{"formula": "In3Ga2P4Sb", "sg": "R3m", "case": "(11-20) surface, 4.1 Å film", "xc": "vdW-DF3-opt2", "remark": "doubtful: it includes the strain energy of another functional's geometry", "specific surface energy [J m-2]": 0.51}
{"formula": "Y4BSe2S", "sg": "Cmmm", "xc": "DFT-LDA", "remark": "doubtful: it includes the strain energy of another functional's geometry", "mixing energy relative to Y₄BSe₃ and Y₄BS₃ in the Cmmm structure [meV/atom]": 45.65}